Computed values

We ran LAK on r2SCAN geometries on an O atom (bonded to 1 In and 3 Zn at 1.88 to 2.14 Å) in amorphous In-Ga-Zn oxide (In:Ga:Zn = 1:1:2) (defect-free, quenched sample 6) (remark: such values missed their lab check; a learned potential made the glass) and found that its ¹⁷O QCC (C_Q) is -1.18 MHz.